First-principles data

C8H32B6CrO2 (space group P21/c, monoclinic) was studied in TASK (remark: not the ground state; doubtful: the run may have ended in a false, metastable or unconverged electronic or spin state), where its net magnetic moment equals 0.04 μB per atom.